Simulation summary

* LaSeO$_{3}$F in #11: HSE06 cell volume per atom 19.6 Å3/atom
* Bi$_{2}$CuU(100) surface in #129, t$_{film}$ = 4.5 Å: r²SCAN+SOC (remark: not the ground state) work function 4.05 eV
* GaCu$_{2}$PtSc$_{4}$ in #166: r²SCAN cell volume per atom 17.6 Å3/atom
* Al$_{4}$GaP$_{2}$Sb$_{3}$ in #8, As at the Sb position (AsSb) (next to 2 Al and 2 Ga), substitution level 1/9: HSE06 computed max. energy gap near E$_{F}$ 1.329 eV, computed HOMO-LUMO gap 1.329 eV
* rock-salt CeSb, Pb at the Sb position (PbSb), substitution level 1/16: rMS-RPBEl (remark: doubtful) net μ$_{spin}$ per cell 13.69 Bohr magnetons
* delafossite AgAlO2 in R-3m: LDA computed smallest direct gap 2.814 eV
* Al$_{2}$GaIn$_{4}$As$_{7}$ in #160, neutral As-on-In antisite defect (AsIn) (site 2 of 4), 42-atom simulation cell, with respect to the elemental phases: HSE06 (remark: doubtful: it includes the strain energy of another functional's geometry) defect formation energy 2.05 eV
* Cd$_{8}$S$_{3}$Se$_{5}$ in #156, neutral vacant S site (VS) (site 3 of 3), 48-atom simulation cell, with respect to the elemental phases: r²SCAN+SOC (remark: doubtful: it includes the strain energy of another functional's geometry) defect formation energy 3.22 eV
* BiSbSi$_{3}$S$_{9}$ in #173: HSE06 computed VBM–CBM gap 2.91 eV
* RuCuAl4 in P4/nbm: PBEsol ΔE$_{f}$ -0.29 eV per atom
* TaIr3Si2 in P4/mmm: MACE-MPA-0 (machine-learned potential) cell volume per atom 14.0 Å3/atom
* Al$_{3}$CuMg$_{3}$Ge$_{2}$ in #157, neutral Ge-on-Mg antisite defect (GeMg), supercell of 27 atoms: HSE06 density of states N(E) averaged over approximately E$_{F}$ ± 0.4 eV 0.215 states/eV per atom